Compound & Space group & Theory & Remark & Highest zone-center phonon frequency [cm-1] \\
\hline
Hf$_2$MnRh & P4/mmm & PET-OMat-S (machine-learned potential) & without LO-TO splitting & 233 \\